Relaxed structures from a DFT study of an O vacancy near the interface of amorphous La2O3 on amorphous HfO2

They can include metastable forms and reference structures, such as a clean host or a free molecule. Learned potentials proposed many of the starting structures, and made any amorphous part.

A periodic cell (Hf40La36O133, charge -2), relaxed in HSE06:
209
Lattice="11 0 0 0 11 0 0 0 24.8596" pbc="T T T"
La 2.048 9.054 0.073
O 7.564 6.606 0.244
O 8.347 2.327 0.273
La 1.094 4.638 0.301
O 4.501 6.13 0.352
Hf 9.628 7.079 0.375
O 0.653 7.28 0.785
La 7.615 10.456 0.916
O 0.773 10.745 0.852
La 4.422 1.895 1.08
La 7.602 4.426 1.441
O 0.339 2.9 1.517
O 9.1 8.543 1.605
O 5.983 8.638 1.576
O 9.708 5.513 1.725
O 2.923 8.464 2.091
O 6.091 0.588 2.263
O 3.847 3.706 2.411
La 3.985 5.933 2.829
La 0.823 0.729 2.93
O 6.344 5.723 3.111
O 3.311 0.751 3.162
La 0.699 7.911 3.188
La 4.599 9.717 3.206
O 9.549 0.222 3.442
La 7.714 7.679 3.399
O 8.164 3.525 3.555
La 10.652 4.187 3.674
O 1.559 5.853 3.682
La 7.618 1.286 3.992
O 1.089 9.92 4.428
O 1.059 2.509 4.537
La 3.519 2.696 4.546
O 9.733 7.822 4.506
O 6.626 9.337 4.508
O 4.233 4.919 5.043
O 3.909 8.234 5.062
La 6.562 4.55 5.221
O 5.828 2.277 5.285
La 9.895 10.045 5.647
O 7.337 6.63 5.843
O 10.141 4.334 5.878
O 8.445 0.842 6.165
La 2.668 10.393 6.169
La 2.631 6.385 6.345
La 5.732 8.253 6.54
La 9.629 6.514 6.622
O 0.69 7.565 6.606
O 2.894 1.915 6.76
La 0.586 2.602 6.908
O 5.096 10.467 7.13
O 0.606 10.825 7.12
La 6.588 1.237 7.405
O 1.734 4.513 7.675
O 9.139 8.805 7.663
O 3.027 8.755 7.83
O 4.322 5.851 7.915
O 6.465 3.499 8.058
La 3.929 3.498 8.303
La 0.645 8.856 8.539
O 9.648 5.925 8.917
O 5.912 8.179 9.101
O 0.519 2.355 9.33
La 4.333 9.991 9.352
O 7.473 0.295 9.518
O 4.464 1.362 9.612
La 7.742 4.809 9.603
La 8.054 9.013 9.668
La 0.601 4.918 9.909
La 3.984 6.646 9.997
O 1.721 7.104 10.021
O 2.087 10.345 10.036
La 9.729 1.027 10.239
O 2.909 4.056 10.392
O 10.243 9.646 10.385
O 9.171 3.401 10.599
La 2.156 1.45 10.755
O 5.921 4.11 11.165
La 6.132 1.813 11.327
O 3.927 8.593 11.563
O 7.819 6.022 11.714
La 1.333 8.868 11.77
O 8.357 1.218 12.162
O 0.098 1.386 12.229
O 4.443 5.925 12.347
O 7.673 9.587 12.313
O 3.873 1.716 12.398
O 0.951 4.681 12.421
O 10.805 7.136 12.36
La 3.168 3.968 12.813
La 9.631 3.251 12.916
Hf 6.392 5.196 12.852
La 8.689 7.716 13.078
O 2.061 10.782 13.178
Hf 4.247 7.73 13.338
O 7.216 3.353 13.374
O 6.034 0.8 13.614
O 2.24 7.506 13.567
O 6.242 7.248 13.681
Hf 8.052 10.993 13.652
Hf 0.747 6.195 13.815
Hf 3.882 0.419 14.028
Hf 0.439 0.599 14.143
O 9.939 9.922 14.068
O 4.389 9.469 14.415
O 5.231 4.432 14.501
O 9.598 1.531 14.568
O 1.336 2.322 14.625
O 10.602 4.599 14.723
O 7.926 5.869 14.759
O 2.396 5.063 14.901
Hf 6.286 2.521 14.98
O 10.328 7.278 15.012
O 4.198 2.055 15.079
O 7.727 9.073 15.337
O 4.466 7.084 15.494
O 7.493 0.859 15.677
Hf 6.59 7.161 15.747
O 2.679 10.901 15.859
Hf 1.145 3.746 15.979
Hf 9.727 8.986 16.023
O 8.067 3.402 16.083
Hf 9.379 5.474 16.122
O 10.974 0.024 16.179
Hf 4.165 4.934 16.19
O 5.097 0.074 16.441
Hf 3.956 9.125 16.41
Hf 9.284 1.492 16.698
O 5.462 3.079 16.894
O 2.913 3.456 16.884
O 0.391 5.697 16.899
O 8.644 7.236 16.977
O 5.844 8.581 17.043
Hf 6.831 10.351 17.024
Hf 3.747 1.541 17.186
O 10.69 2.935 17.157
O 5.984 5.628 17.198
O 2.211 8.39 17.156
O 8.826 10.473 17.422
Hf 1.422 10.357 17.547
O 3.37 6.047 17.689
O 10.815 8.965 17.727
Hf 7.106 3.759 17.899
O 1.815 1.39 18.029
O 8.793 4.934 18.043
O 7.894 1.889 18.214
O 3.449 10.368 18.179
Hf 1.488 6.608 18.279
O 1.408 4.525 19.036
O 6.309 10.369 18.979
O 10.105 1.052 19.084
O 4.596 1.586 19.108
Hf 0.561 2.644 19.175
Hf 4.798 6.272 19.178
Hf 9.017 6.566 19.169
O 8.458 8.499 19.23
Hf 9.84 10.017 19.337
O 4.751 8.285 19.465
O 10.949 6.994 19.623
O 0.916 10.28 19.574
O 4.343 4.381 19.748
O 6.891 6.413 19.679
O 6.989 3.469 19.901
Hf 4.451 10.646 19.895
O 2.808 6.638 20.116
Hf 6.636 8.589 20.103
Hf 8.407 1.849 20.348
O 9.908 3.299 20.292
O 1.678 2.586 20.842
Hf 5.155 2.755 20.761
Hf 2.444 4.67 20.841
O 8.5 10.756 20.803
O 3.156 9.537 21.144
O 9.114 5.916 21.152
O 10.314 9.069 21.248
O 5.715 9.837 21.403
Hf 1.235 9.856 21.485
O 4.11 0.966 21.624
O 6.699 1.655 21.6
O 0.67 5.221 21.576
Hf 7.018 5.839 21.834
Hf 3.797 7.564 21.838
O 7.494 7.875 21.803
O 3.634 3.442 22.044
Hf 10.786 7.014 21.997
O 5.906 4.12 22.247
Hf 10.03 4.06 22.238
O 9.085 2.191 22.403
O 1.466 8.096 22.5
Hf 8.53 9.504 22.539
O 3.111 5.87 22.638
O 1.093 0.375 22.676
Hf 2.443 1.971 22.827
O 8.179 4.484 23.054
Hf 5.015 10.647 23.128
Hf 7.247 2.591 23.44
O 0.591 3.086 23.363
O 9.659 8.064 23.423
O 4.224 8.713 23.636
Hf 4.522 4.716 23.663
O 10.49 5.676 23.677
O 6.765 9.354 23.846
O 9.036 10.722 23.948
O 3.403 0.514 24.116
O 6.102 0.925 24.181
O 3.033 3.322 24.419
La 10.48 1.365 24.544
Hf 5.864 7.581 24.686
O 5.872 3.571 24.787

A periodic cell (Hf80La72O267, charge +2), relaxed in HSE06:
419
Lattice="11 11 0 -11 11 0 0 0 24.8596" pbc="T T T"
Hf 4.854 7.803 0.183
La -8.997 9.18 0.152
Hf -1.368 7.141 0.283
O 8.275 13.162 0.35
La 1.311 15.65 0.323
O 4.443 17.15 0.292
O 3.731 5.994 0.37
O -2.741 13.251 0.366
Hf -1.187 18.096 0.427
La 1.247 4.818 0.537
O 0.535 7.558 0.809
O -10.345 10.8 0.83
La -3.371 10.487 0.927
La 7.585 10.552 0.865
O 0.697 10.985 0.939
La 4.497 12.979 0.984
La -6.572 12.867 1.115
O 0.615 18.363 1.07
O 3.365 8.82 1.27
O -2.349 19.443 1.276
La -3.329 4.332 1.444
O 0.327 2.932 1.535
O -2.156 8.481 1.503
O 0.303 14.105 1.505
O -1.399 5.607 1.63
O -5.072 8.556 1.579
La -3.504 15.182 1.701
O -1.732 16.67 1.725
O 5.682 7.736 1.962
O -8.081 8.589 2.081
O 5.944 11.527 2.237
O -4.914 11.524 2.283
O 3.745 14.647 2.377
O -6.659 14.604 2.551
La 4.069 16.86 2.861
O -4.599 5.648 3.023
O 1.53 5.607 2.965
La 4.171 5.839 3.012
La -10.185 11.748 2.956
La 0.757 11.67 3.099
O -7.702 11.782 3.059
La 0.619 7.762 3.201
La 4.63 9.637 3.176
La -6.407 9.737 3.248
O -4.509 16.498 3.345
La -3.331 7.625 3.448
O 9.551 11.186 3.446
La -3.246 18.532 3.385
O -2.814 3.413 3.507
O -1.481 11.071 3.487
La -0.387 4.101 3.646
La 0.998 18.924 3.566
O -2.739 14.314 3.656
La -0.337 15.227 3.716
O 3.187 11.462 3.793
O 1.683 16.758 3.804
La 7.576 12.174 3.993
La -3.417 12.13 4.093
O -1.24 7.604 4.434
O 6.642 9.309 4.423
O 1.016 9.715 4.353
O -1.187 18.806 4.418
O 1.081 2.517 4.54
O -4.401 9.302 4.541
O -9.844 10.048 4.529
O 0.995 13.531 4.533
La -7.427 13.626 4.593
La 3.519 13.669 4.582
O 3.926 7.993 4.818
O -7.191 8.177 5.011
O 4.336 15.891 5.032
O 4.211 4.834 5.183
O 5.828 13.224 5.245
La -4.382 4.455 5.298
O -5.175 13.174 5.369
La -4.36 15.424 5.459
La -1.131 9.927 5.676
La 9.909 10.056 5.678
O -3.676 6.603 5.844
O -0.846 4.296 5.858
O -0.895 15.35 5.893
O -3.628 17.611 5.902
La 2.692 10.436 6.048
O -2.553 11.71 6.233
O 8.426 11.812 6.151
La -8.333 10.386 6.312
La 2.64 17.297 6.36
O 0.758 18.641 6.446
La 2.731 6.409 6.522
La 5.749 8.237 6.463
O 0.692 7.456 6.593
La -5.345 8.162 6.586
La -1.34 17.546 6.616
La -1.37 6.427 6.669
O -8.116 12.851 6.805
O 2.869 12.915 6.75
La 0.585 2.603 6.924
La 0.551 13.58 6.915
O 5.108 10.439 7.037
O 0.619 10.806 7
O -5.913 10.384 7.153
O -10.425 10.822 7.216
La 6.581 12.216 7.408
La -4.421 12.146 7.473
O -1.82 19.782 7.642
O 1.781 4.49 7.701
O 3.133 8.631 7.689
O -1.785 8.716 7.687
O 1.707 15.5 7.672
O -7.906 8.628 7.909
O 6.451 14.533 7.865
O 4.345 16.808 7.916
O 4.422 5.763 7.992
O -4.439 14.48 7.972
La -7.033 14.449 8.313
La 3.919 14.466 8.31
La 0.708 8.874 8.474
La 0.653 19.79 8.547
O -1.366 5.755 8.933
O -1.372 16.98 8.914
O -5.046 8.125 9.113
O 5.93 8.142 9.052
La 4.399 9.988 9.278
O 0.505 13.286 9.293
O 0.389 2.409 9.354
La -6.636 9.945 9.419
La -3.368 4.779 9.541
O -3.53 11.228 9.547
O 7.423 11.155 9.496
O 4.538 12.361 9.534
O -6.472 12.327 9.565
La -3.238 15.791 9.582
La 8.077 8.893 9.66
La -2.904 8.977 9.674
La 0.684 4.96 9.866
O 1.792 7.099 9.948
O 2.165 10.297 9.936
La 0.557 15.873 9.922
La 4.09 6.669 10.008
O -8.916 10.314 10.001
La 3.942 17.641 9.968
O 1.674 18.053 10.025
La 9.667 11.94 10.175
La -1.28 12.014 10.238
O -0.686 9.655 10.331
O 2.883 3.911 10.387
O 2.835 14.967 10.38
O -0.755 20.579 10.378
O -2.37 3.075 10.541
O -1.766 14.426 10.575
La -8.917 12.437 10.684
La 2.156 12.402 10.698
O -5.114 15.09 11.109
O 5.809 15.135 11.107
La -4.9 12.776 11.319
La 6.222 12.82 11.282
O -7.094 8.592 11.551
O 3.959 8.594 11.562
La 1.36 8.841 11.714
O -3.108 5.858 11.779
O -3.168 16.936 11.753
La 1.302 19.845 11.766
O -2.664 12.22 12.146
O 0.068 1.37 12.192
O 8.37 12.075 12.185
O 0.089 12.375 12.213
O 4.406 5.9 12.325
O -0.204 7.152 12.322
O -3.31 9.549 12.308
O 3.85 12.673 12.348
O 4.384 16.919 12.332
O 0.929 4.677 12.366
O 7.605 9.463 12.357
O -7.191 12.642 12.355
O 0.912 15.674 12.424
O -0.222 18.135 12.394
La 3.133 14.93 12.747
La -1.474 3.206 12.823
La 3.125 3.915 12.758
Hf -4.667 5.151 12.802
Hf -4.664 16.142 12.806
La -1.384 14.265 12.908
La -2.334 7.658 13.075
La -2.336 18.636 13.131
O -9.004 10.708 13.23
O 2.021 10.731 13.176
Hf -6.778 7.719 13.316
Hf 4.236 7.712 13.33
O 7.158 14.295 13.313
O -3.816 14.334 13.36
O 2.23 7.478 13.535
O -4.776 7.203 13.643
Hf 7.981 10.891 13.648
Hf -2.966 10.989 13.623
O -4.994 11.781 13.586
O 6.007 11.766 13.594
O 2.223 18.502 13.572
O 6.222 7.168 13.689
Hf 0.722 6.175 13.76
Hf 0.738 17.18 13.823
Hf -7.176 11.388 13.992
Hf 3.855 11.388 13.956
Hf 0.365 0.594 14.1
O -1.14 9.9 14.122
O 9.834 9.895 14.143
Hf 0.398 11.587 14.117
O -6.606 9.463 14.415
O 4.399 9.455 14.416
O -1.431 12.527 14.547
O -5.796 15.401 14.478
O 5.207 15.376 14.466
O -1.409 1.579 14.561
O 1.367 2.259 14.58
O 1.321 13.288 14.612
O -0.44 4.561 14.658
O -0.427 15.602 14.742
O 2.372 5.028 14.847
O -3.123 5.851 14.829
Hf 6.27 13.447 14.943
O 2.376 16.038 14.864
O -3.089 16.887 14.933
O -0.707 7.248 14.99
Hf -4.732 13.473 14.952
O -6.812 13.003 15.067
O 4.184 12.986 15.061
O -0.685 18.268 15.064
O -3.359 8.975 15.426
O -6.549 7.071 15.458
O 4.442 7.074 15.481
O 7.641 8.963 15.476
Hf -4.455 7.138 15.719
O -3.536 11.789 15.655
O 7.49 11.752 15.678
Hf 6.525 7.144 15.756
Hf 1.097 3.698 15.898
O -8.284 10.891 15.918
O 2.705 10.893 15.873
O -2.955 3.31 16.04
Hf -1.285 8.947 16.036
Hf 1.122 14.713 15.953
Hf 4.084 4.901 16.102
Hf -1.61 5.456 16.104
O -2.972 14.31 16.082
Hf 4.112 15.921 16.093
Hf -1.274 19.955 16.087
O -0.026 11.046 16.179
O 10.968 11.018 16.191
Hf -1.57 16.515 16.211
Hf -7.057 9.123 16.403
Hf 3.938 9.151 16.405
O -5.893 11.036 16.498
O 5.123 11.03 16.502
Hf -1.761 12.506 16.677
Hf 9.276 12.461 16.655
O 2.862 3.447 16.844
O 0.393 5.657 16.831
O 5.448 14.027 16.848
O 2.914 14.466 16.848
O -5.597 14.094 16.853
O 0.435 16.693 16.893
O -2.294 7.212 17.031
Hf -4.186 10.266 17.016
O -0.311 2.913 17.141
Hf 6.821 10.264 17.071
Hf 3.754 12.553 17.144
O -0.357 13.986 17.149
O -5.073 5.591 17.185
O 2.222 8.422 17.187
O -5.256 8.459 17.199
O 5.732 8.472 17.232
Hf -7.24 12.561 17.16
O -2.234 18.264 17.158
O 2.227 19.401 17.183
O -5.075 16.635 17.28
O -2.19 10.474 17.382
Hf 1.42 10.396 17.52
O 8.82 10.43 17.473
O 3.326 6.061 17.613
Hf -9.541 10.38 17.554
O 3.348 17.068 17.634
O -0.167 8.96 17.723
Hf 7.102 14.676 17.831
O -0.133 19.967 17.769
Hf -3.933 14.696 17.855
O -2.252 4.903 17.999
O -9.14 12.397 18.046
O 1.812 12.448 17.986
O -2.303 15.942 18.079
Hf 1.384 6.644 18.235
O 3.459 10.419 18.241
O -3.19 12.842 18.211
O 7.903 12.837 18.203
O -7.509 10.324 18.283
Hf 1.448 17.647 18.291
Hf -6.149 6.276 18.943
O 1.409 4.551 19.003
Hf 4.786 6.28 18.951
O -4.738 10.311 18.977
O 6.238 10.318 19.039
O -0.981 12.171 19.024
O 1.423 15.528 19.008
O -0.872 1.081 19.108
Hf 0.59 2.673 19.149
Hf -2.13 6.555 19.118
O -6.372 12.716 19.123
O 4.616 12.753 19.126
Hf 0.547 13.671 19.146
O -2.562 8.548 19.189
Hf 9.877 10.048 19.304
Hf -1.248 10.108 19.256
Hf -2.087 17.554 19.26
O 8.469 8.516 19.41
O 0.786 10.486 19.496
O -4.149 6.536 19.621
O -0.177 6.947 19.608
O -10.051 10.352 19.579
O -0.129 17.944 19.652
O 4.409 4.572 19.789
O 7.045 14.481 19.837
O 4.457 15.6 19.832
Hf -6.489 10.831 19.924
Hf 4.447 10.887 19.938
O -4.004 14.489 19.864
O 2.654 6.705 19.954
O -4.144 17.509 20.02
O -6.215 7.94 20.098
O 4.796 7.976 20.083
O 2.688 17.674 20.105
Hf -4.32 8.624 20.157
O -1.021 3.339 20.322
Hf 6.665 8.715 20.29
Hf 8.468 12.912 20.324
Hf -2.595 12.961 20.337
O -1.07 14.362 20.359
O 1.73 2.678 20.833
Hf 2.452 4.721 20.784
O 8.535 10.771 20.781
O -2.495 10.88 20.792
O 1.7 13.611 20.827
Hf -5.787 13.88 20.806
Hf 5.279 13.883 20.773
Hf 2.44 15.695 20.797
O 2.975 9.788 20.907
O -0.747 9.16 21.163
O -7.763 9.688 21.19
O -0.543 20.09 21.23
O -1.93 5.861 21.254
O -5.196 10 21.408
Hf 1.078 10.06 21.372
O -1.876 17.013 21.358
Hf -9.682 9.991 21.471
O 5.623 10.003 21.478
O 0.659 16.198 21.537
O 0.752 5.315 21.598
Hf 3.37 7.847 21.602
O -6.86 12.1 21.644
O 6.748 12.723 21.566
O 4.094 12.105 21.659
O -4.296 12.776 21.652
O -3.389 7.961 21.797
Hf -0.286 7.066 21.885
Hf -7.363 7.655 21.861
O 3.728 14.539 21.997
Hf -0.072 18.016 21.965
O 7.419 8.14 22.09
O -7.323 14.543 22.086
O 1.425 8.199 22.236
O -4.999 15.322 22.2
Hf -0.828 4.069 22.297
O 3.47 6.004 22.323
Hf -0.919 15.118 22.329
O 6.137 15.24 22.302
Hf -3.805 16.947 22.264
O -1.877 2.225 22.404
Hf 8.835 9.526 22.429
Hf -3.62 5.946 22.479
Hf -2.469 9.651 22.529
O -1.947 13.333 22.484
O 1.602 19.174 22.468
O 3.001 16.862 22.595
O -5.594 6.683 22.687
O 1.068 11.43 22.739
O -9.947 11.478 22.66
Hf 2.473 13.037 22.776
Hf -8.546 13.062 22.856
Hf -6.008 10.733 23.11
Hf 4.907 10.671 23.231
O 0.643 3.142 23.397
O -2.583 4.404 23.404
O -1.255 8.215 23.369
O 3.812 8.772 23.38
Hf 7.295 13.569 23.434
O 0.644 14.15 23.377
O -2.726 15.63 23.375
O -1.175 19.058 23.425
Hf -3.774 13.642 23.521
O -0.432 5.828 23.641
Hf 4.533 15.79 23.586
Hf 4.47 4.771 23.727
O -6.857 8.818 23.661
O -0.318 16.738 23.747
O 5.924 6.461 23.76
O -4.285 9.448 23.844
O 8.9 10.76 23.863
O -1.916 10.793 23.973
O -7.654 11.547 24.094
O 3.325 11.616 24.145
O 6.064 12.032 24.109
O -4.938 12.009 24.182
O 3.118 14.385 24.342
O -3.539 6.649 24.421
O 3.053 3.351 24.461
O 5.975 9.46 24.516
La -0.528 1.451 24.574
La -0.56 12.538 24.627
Hf -5.299 7.743 24.654
La 1.714 9.372 24.692
O 5.884 14.644 24.768
O -5.136 14.658 24.765
